Computed values

- amorphous HfO2 with 6.7 F per nm², surface Hf atom (bonded to 7 O, and to F of the adsorbate; 4.5 Å below the adsorbate-free surface's top heavy atom) beside reacted F2 (split into 2 × F (on Hf)), coverage 0.84 per nm²: r2SCAN ΔSCF on r2SCAN+rVV10 geometries (remark: its lab check passed, but had no case like this; one small patch, and a learned potential made the glass; the surface is metastable, as it has a lower form; its calibration, in a metal, may not carry over; other products may be lower; less sure for a transition metal in a compound) core-level Hf 4f7/2 binding energy (from the vacuum level of the adsorbate-free surface, calibrated to one measured line) 22.07 eV